B1 MgO, Mn_Mg defect, charge 0, spin 5/2, about Oh symmetry, nucleus: Mn with 6 O at 2.16 Å, part of the defect and with the most spin
functional: DD-PBE0 on HSE06 geometries
remark: not checked against measurements
⁵⁵Mn quadrupole coupling constant CQ: 0.00 MHz

wurtzite GaN [P63mc], B on Ga's site next to Mn on Ga's site, charge +2, spin 1, about Cs symmetry, nucleus: Mn with 4 N at 1.69 to 1.85 Å, part of the defect and with the most spin
functional: DD-PBE0 on HSE06 geometries
remark: not checked against measurements
⁵⁵Mn quadrupole coupling constant CQ: 21.1 MHz

anatase TiO2 [I41/amd], Mn on Ti's site, charge -1, spin 2, about D2d symmetry, nucleus: Mn with 6 O at 1.90 to 2.02 Å, part of the defect and with the most spin
functional: PBEsol on HSE06 geometries
remark: not checked against measurements
⁵⁵Mn quadrupole coupling constant CQ: 25.2 MHz

HfZrO4 [Pc], Mn on Hf's site, polar orthorhombic phase, Hf and Zr in alternate (001) planes, charge +1, spin 2, about C1 symmetry, nucleus: Mn with 6 O at 1.87 to 1.99 Å, part of the defect and with the most spin
functional: hybrid DFT (HSE06)
remark: not checked against measurements; a state with opposed spins is lower; the ground state is unsure
⁵⁵Mn quadrupole coupling constant CQ: -10.9 MHz
quadrupolar asymmetry parameter ηQ: 0.88

hexagonal La2O3 [P-3m1], Mn on La's site, charge 0, spin 2, about C1 symmetry, nucleus: Mn with 4 O at 1.89 to 1.93 Å, part of the defect and with the most spin
functional: DD-PBE0 on HSE06 geometries
remark: not checked against measurements
⁵⁵Mn quadrupole coupling constant CQ: 72.4 MHz

m-ZrO₂, Mn_Zr defect, charge +1, spin 2, about C1 symmetry, nucleus: Mn with 6 O at 1.83 to 2.05 Å, part of the defect and with the most spin
functional: DD-PBE0 on HSE06 geometries
remark: not checked against measurements
⁵⁵Mn quadrupole coupling constant CQ: 26.5 MHz

zincblende GaAs, Mn_Ga defect, charge -1, spin 5/2, about Td symmetry, nucleus: Mn with 4 As at 2.51 Å, part of the defect and with the most spin
functional: DD-PBE0 on HSE06 geometries
remark: not checked against measurements
⁵⁵Mn quadrupole coupling constant CQ: 0.00 MHz